DFT results

crystal  case  functional  remark  result
otherwise clean Si0.25Ge0.75(001)-2×1  band of the Si-Cl stretch of Cl bonded to Si (one mode per cell) at the reacting site before the step Cl* + H* → HCl(g) (at neighbouring atoms of two dimers in one row (Si-Cl and Si-H)), 2.5 nm² cell  r²SCAN+rVV10  -  harmonic normal-mode frequency 501 cm^-1; ν̃_harm with H replaced by ²H 501 cm^-1
SiCl₃N(CH₃)₂* → SiCl₂N(CH₃)₂* + Cl* on Si/Ti-terminated Ti₅Si₃(0001)  -  optB88-vdW//rev-vdW-DF2  the same calculation in rev-vdW-DF2 missed its lab check; the program warned about an electronic state; the saddle is mainly another motion than the bond's breaking  transition-state energy relative to the adsorbed reactant 0.07 eV; Ea,app (from the gas-phase reactant) -1.09 eV
splitting of the silicon model compound Si(OH)₃-SiF₃ at the Si-Si bond by the OH⁻ anion in water  3 extra explicit H2O, [etchant] = 1 M, associative pathway  ωB97M-V/C-PCM//B3LYP-D4  this method missed its lab check; a lower path may exist  activation free energy at 25 °C (largest rise from the reactants or any earlier minimum) 78.9 kJ mol⁻¹
diamond cubic Si  sulfur-zinc pair (S(Si)–Zn(Si)), ground-state configuration in each charge state  r2SCAN meta-GGA  -  lowest principal elastic dipole moment at charge 0 (positive sign: defect expands the lattice) -0.1 eV; intermediate eigenvalue of the elastic dipole tensor in charge state 0 (positive for lattice expansion) 0.2 eV; largest eigenvalue of the defect force-dipole tensor at charge 0 (positive when the defect expands the lattice) 0.2 eV